LAK on r²SCAN geometries gives W-substituted rutile GeO$_{2}$ (P42/mnm) ([W] = 7.5×10²⁰ cm⁻³, 2.08% of Ge sites) (supercell with periodic neutral dopants, lattice constants from r2SCAN for the undoped host, mmm site, no spin-orbit) (remark: not checked against measurements; another form is close in energy, and other methods may prefer it) a centroid of the minority-spin W d resonance in the conduction band, measured from the valence band maximum of 4.85 eV, an E − E$_{V}$ at the bottom of the minority-spin W d conduction-band level of 4.44 eV, an upper band edge of the W d level (minority spin) in the CB above the VB edge of 5.42 eV, an electron filling of the minority-spin tungsten d level within the conduction band of 0.0 % and a W-projected weight of the minority-spin W d level within the conduction band of 60 %.